DFT results

With r²SCAN, we obtain for a Ba₁₅O₄₀TcTlW₇(20-3) slab in Cm (remark: may be polar) a surface energy of 0.58 J/m². With r²SCAN, we obtain for the (01-12) surface of CeThO4 in R-3m a surface energy of 0.90 J/m². With r²SCAN, we obtain for a (100)-oriented surface of Fe₂CoSi₃ (iron cobalt silicide) in Cmmm a surface energy of 1.35 J/m². With r²SCAN, we obtain for a (041)-oriented surface of WAl₄ intermetallic in Cm a surface energy of 1.60 J/m².